Task: estimate the r2SCAN+rVV10 result for a surface Pd atom (bonded to H and 9 Pd; level with the adsorbate-free surface's top heavy atom; one of 6 alike) beside reacted AsH3 (split into As (on Pd) and 3 × H (on Pd)) on bare Pd(111) (coverage 0.95 per nm²) (remark: other products may be lower).
Answer: bond length Pd-H 1.77 Å, shortest bond length Pd-Pd 2.72 Å and longest bond length Pd-Pd 2.79 Å

Q: What does r2SCAN on HSE06 geometries give for a complex of tungsten on the hafnium site and carbon on the oxygen site in m-HfO2 (charge +1, spin 1/2, on the O site with 4 Hf at a mean 2.20 Å, about C1 symmetry, nucleus: W with 6 O at 1.89 to 2.25 Å and 1 C at 1.91 Å, part of the defect, 1.91 Å from the atom with the most spin) (remark: this charge is never the stable one)?
A: The net spin on the atom (in its Voronoi cell) is -0.008 electrons.

Task: estimate the r2SCAN+rVV10 result for the reaction Hf-O + H2 → Hf-H + H-O of one molecule with one Hf-O bond in HfAl2O5 glass (3-bond average, typical sites) (remark: barely checked against measurements; a learned potential made the glass; probably about 0.2 eV too low, to judge by coupled cluster on molecules; the search is unsure in glasses with a metal; at some sites the attacked bond doesn't fully break).
Answer: transition-state energy (relative to the free gas and the empty glass) 2.39 eV

Task: estimate the r2SCAN ΔSCF on HSE06 geometries result for an O atom (bonded to 3 Hf at 2.02 to 2.09 Å; 2.5 Å from the defect's centre; 3.3 Å into the monoclinic HfO2 from the interface) at an O vacancy (charge -1; spin moment 1 μB; 2.5 Å into the monoclinic HfO2 from the interface) in a stack of monoclinic HfO2(001)/amorphous SiO2 stack (remark: atoms' shifts narrowly missed their lab check; one small model of the interface; the mean of any spin-split line).
Answer: core-level O 1s binding-energy shift (relative to the mean line inside the monoclinic HfO2 without the defect) -0.57 eV

Task: estimate the RPBE//rev-vdW-DF2 result for the reaction Al(dmap)(CH3)* → Al(dmap)* + CH3* on Al/Cu-terminated θ-CuAl2(101) (dmap: 1-dimethylamino-2-propoxide) (remark: this method puts whole depositions too far uphill).
Answer: reaction energy (each species adsorbed separately) 0.19 eV

Q: What does r²SCAN give for W substituting for Ni at the Σ11 (113)[1-10] symmetric tilt grain boundary in fluorite NiSi2 (one solute atom per 0.72 nm²) (remark: not checked against measurements; the cut leaves faces that lie above the crystal's plain ones)?
A: The Rice-Wang change in the work of separation per solute atom (negative if embrittling) (solute at its most stable site on either fracture surface) is 0.70 eV, the change in the work of separation per area (solute at its most stable site on either fracture surface) is 0.16 J/m² and the free-surface segregation energy from a substitutional site in bulk NiSi2 (negative if bound) (solute at its most stable site on either fracture surface) is -0.03 eV.

Task: estimate the harmonic transition-state theory on RPBE//rev-vdW-DF2 result for the surface reaction Ni(CH3N(CH3)CH2CHN(CH3)CH3)Cl2(ads) → NiCl2(ads) + CH3N(CH3)CH2CHN(CH3)CH3(ads) on NiAl(110) with mixed Al/Ni termination.
Answer: log10 of the forward rate constant in s⁻¹ (200 °C) 13.0, log10 of the forward rate constant in s⁻¹ (300 °C) 13.1, log10 of the forward rate constant in s⁻¹ (400 °C) 13.1 and log10 of the backward rate constant in s⁻¹ (300 °C, per site at unit coverages) 10.9

Task: estimate the r2SCAN+rVV10 result for the short-circuited TiN(111)/Pca2_1-Hf0.5Zr0.5O2(001)/TiN(111) heterostructure with each electrode terminated by its Ti plane (t = 8 cation layers, ordered alloy, B1 TiN strain-matched to the film, abrupt monodomain model, P = 0 for cubic fluorite, 1/6 excess O per outermost cation at the top interface, P pointing from top to bottom) (remark: not checked against measurements; the film became distorted at an interface).
Answer: out-of-plane electric field in the film (negative if it opposes the polarization) -2.8 MV/cm